| Crystal | Symmetry | System | lab value | Theory | Remark | Computed energy band gap [eV] |
|---|---|---|---|---|---|---|
| VCu2 | P6/mmm | (10-10) surface, 7.2 Å film | - | WC | - | 0.00 |
| RaAs2O6 | P-31m | - | - | HSE06 | - | 5.23 |
| (11-20) HfTa3C2As2 surface | P3m1 | 5.0 Å film | - | HSE06 | - | 0.00 |
| Ti2Nb | - | thin (001)-oriented layer, about 13 Å thick, with Hf for the outermost Ti | - | LDA | - | 0.00 |
| BaRh2In | - | thin (10-10)-oriented layer, about 12 Å thick (on the ordered crystal's own axes), with Cu for the outermost Rh | - | HSE12 | - | 0.00 |
| As2O3 (arsenic(III) oxide) | C2 | 2D sheet, 1 layer | bulk As2O3 (monoclinic, P21/c): band gap 4.0 eV | HSE12s | - | 5.47 |
| (110) Rb3CoH6 surface | Fm-3m | 11.9 Å film | - | LDA | - | 0.87 |
| HfZrW2C4 | C2/m | - | - | r²SCAN+SOC | - | 0.00 |
| Nb2Rh | I4/mcm | (101) surface, 4.0 Å film | - | PBEsol | - | 0.00 |
| (001) ZrCuGe surface | Pnma | 14.6 Å film | - | HISS | - | 0.00 |
| RbK2Br3 | P1 | - | - | GW (G0W0@PBE) | - | 6.56 |
| (110) Sr2Cu surface | I4/mmm | 8.0 Å film | - | HISS | - | 0.00 |
| (100) CoAlGe surface | P4/nmm | 9.7 Å film | - | PBEsol | - | 0.00 |
| CdO | - | (101) film, about 10 Å thick | - | HSE06 | - | 2.11 |
| (100) VCoPtPd surface | I-4m2 | 3.7 Å film | - | PBEsol+DMFT | - | 0.00 |
| YbFe4Ge2 | P42/mnm | (100) surface, 10.6 Å film | - | r2SCAN | 4f levels left out | 0.00 |
| BaCaAu2 | Fm-3m | (110) surface, 8.0 Å film | - | PBEsol | - | 0.00 |
| Mo3WO8F8 | Imm2 | - | - | rev-vdW-DF2 | - | 2.65 |
| HgZnS2 | Pna21 | - | - | HSE12s | - | 1.84 |
| (100) Mg3ZnO4 surface | Imm2 | 5.2 Å film | - | r2SCAN | - | 2.81 |
| NiPtSi4 | P4/mmm | - | - | SCAN | - | 0.00 |
| ZnGeSbAs | I212121 | - | - | r²SCANh | - | 0.60 |
| (001) Ag8Zn2Ga surface | C2/m | 12.2 Å film | - | PBEsol | - | 0.00 |
| (100) Pd2Ge surface | I4/mmm | 13.9 Å film | - | LDA | - | 0.00 |
| Ti2NbCo4Ge4 | Immm | - | - | SG4 | - | 0.00 |
| (100) Fe2Zr2CSi2 surface | C2/m | 7.9 Å film | - | r2SCAN | doubtful | 0.00 |
| Mg2GePbP4 | I-4 | - | - | PBEsol | - | 0.93 |
| (11-20) SrNiH6 surface | R-3m | 11.6 Å film | - | HSE06 | - | 2.87 |
| (110) Ag2GeS2Se surface | Cmc21 | 18.0 Å film | - | LDA | - | 0.69 |
| ZrAgAl | - | thin (001)-oriented layer, about 11 Å thick (on the ordered crystal's own axes) | - | HISS+SOC | - | 0.00 |
| (10-10) NbMo2 surface | P-3m1 | 15.5 Å film | - | mBEEF | - | 0.00 |
| Li3LaAs2 | P-3m1 | (10-10) surface, 7.5 Å film | - | HSE12s | - | 0.97 |